{"compound": "CoRu3Sn8", "space_group": "P422", "method": "HSE06 hybrid DFT", "energy of formation [eV per atom]": -0.11}
{"compound": "La4Cd3Ga", "space_group": "R-3m", "system": "on the lattice of La4Zn3Ga", "method": "HSEsol+SOC", "calculated band gap [eV]": 0.00}
{"compound": "In2Ga3As3P2", "space_group": "R3m", "method": "HSE06 hybrid DFT", "mean electron mass [electron masses]": 0.07}
{"compound": "AgIn2SbTe2", "space_group": "I-4m2", "method": "r2SCAN meta-GGA", "energy of formation [eV per atom]": -0.32}